Computed values

crystal, method, result
BBB on the Al/Sc-terminated (111) surface of Al₃Sc, rev-vdW-DF2, minimum adsorbate–surface B–Al distance 2.05 Å; minimum adsorbate–surface B–Sc distance 2.32 Å; maximum B-B bond length within the adsorbate 1.63 Å
BC adsorbed on θ-CuAl₂(001) with Al termination, rev-vdW-DF2, minimum adsorbate–surface B–Al distance 2.14 Å; minimum adsorbate–surface C–Al distance 2.02 Å; d(B–C) in the adsorbate 1.42 Å